{"compound": "Au6 In1 Mg3", "space_group": "P2₁/m, No. 11", "method": "r2SCAN meta-GGA", "mean atomic volume [Å3/atom]": 17.9}
{"compound": "Ge2 Se1 Te1", "space_group": "Pm, No. 6", "method": "r2SCAN+rVV10", "mean atomic volume [Å3/atom]": 25.5}
{"compound": "Ag1 Bi1 Pb1 Te3", "space_group": "Imm2, No. 44", "method": "r2SCAN+rVV10", "mean atomic volume [Å3/atom]": 30.7}
{"compound": "As1 O56 Ti8 V15", "space_group": "R3, No. 146", "method": "r2SCAN meta-GGA", "mean atomic volume [Å3/atom]": 15.3}
{"compound": "Hf1 O3 Zn1", "space_group": "R3c, No. 161", "method": "r2SCAN meta-GGA", "mean atomic volume [Å3/atom]": 11.5}
{"compound": "Rh2 Sc1 Sn2", "space_group": "P4/nmm, No. 129", "method": "r2SCAN meta-GGA", "mean atomic volume [Å3/atom]": 20.0}
{"compound": "Ba7Sr8CaO16", "space_group": "R-3m", "method": "r2SCAN0", "mean atomic volume [Å3/atom]": 18.5}
{"compound": "Co3 Fe2 Ga1", "space_group": "P3̄m1, No. 164", "method": "r2SCAN meta-GGA", "mean atomic volume [Å3/atom]": 11.4}
{"compound": "Al1 Li4 O12 P1 Si2 Zr1", "space_group": "Cc, No. 9", "method": "r2SCAN meta-GGA", "mean atomic volume [Å3/atom]": 11.1}
{"compound": "N1 S1 Sc2", "space_group": "R3̄m, No. 166", "method": "r2SCAN meta-GGA", "mean atomic volume [Å3/atom]": 14.3}
{"compound": "Nb3Be3B", "space_group": "Imm2", "method": "r2SCAN meta-GGA", "mean atomic volume [Å3/atom]": 11.9}
{"compound": "Mg8Ge8As12P3N", "space_group": "C2", "method": "r2SCANh", "mean atomic volume [Å3/atom]": 22.9}